When SrLaGa in Cmcm is calculated with r2SCAN+rVV10, the energy of formation is -0.41 eV/atom.

We ran r2SCAN+rVV10 on Pd2CuAg4Au2 in C2/m and found that its density is 12.79 g/cm³, its energy above competing phases is 50 meV/atom, its cohesive energy is 3.76 eV/atom and its states at Fermi level is 0.30 per eV per atom.

We ran RPBE on Mo5SiSb2 in I4/mcm (compare: mixture) and found that its volume in RPBE is 16.79 Å³ per atom and its formation energy in RPBE is 0.107 eV per atom.

When Cu2O in Pn-3m is calculated with r2SCAN+rVV10, the net moment is 0.00 μB/atom.